Calculated properties

Ca₄MnHgO₆ (calcium manganese mercury oxide) (space group C2/m)
functional: DFT (r2SCAN)
mean distance from Hg to its 6 nearest neighbours: 2.480 Å
mean distance from Mn to its 6 nearest neighbours: 2.275 Å